First-principles data

Within rev-vdW-DF2//r2SCAN+rVV10, the reaction O-H* + TiBr4 → O-TiBr3* + HBr at a full inhibitor layer of (dimethylamino)trimethylsilane (bound by SiMe3(NMe2) + H* → SiC3H9* + C2H7N; 2.8 per nm²), less one molecule per cell, on amorphous SiO2 surface with an OH density of 4.1 nm⁻² (1.45 nm² cell) (remark: not checked against measurements; one patch of a glass that a learned potential made; the slab has a lower form) is found to have a transition-state energy (relative to the separated reactants) of 0.40 eV, an activation barrier (from the adsorbed state) of 0.84 eV, a shift of the transition-state energy by the inhibitor (inhibited less uninhibited surface, each at its best site) of 0.50 eV, a reaction energy (from the separated reactants to the adsorbed products) of -0.01 eV and a reaction energy (from the separated reactants to the separated products) of 0.28 eV.
Within r2SCAN+rVV10, the reaction O-H* + MoCl5 → O-MoCl4* + HCl at a full inhibitor layer of bis(dimethylamino)dimethylsilane (bound by SiMe2(NMe2)2 + H* → SiC4H12N* + C2H7N; 2.0 per nm²), less one molecule per cell, on native oxide of molybdenum, modeled as amorphous MoO3 with 4.1 OH per nm² (1.46 nm² cell) (remark: one patch of a glass that a learned potential made; the reference layer relaxed to a lower form) is found to have a Bader charge of the reacting H atom at the transition state of 0.40 e, a Bader charge of the reacting Mo atom at the transition state of 2.21 e and a Bader charge of the reacting Cl atom at the transition state of -0.41 e.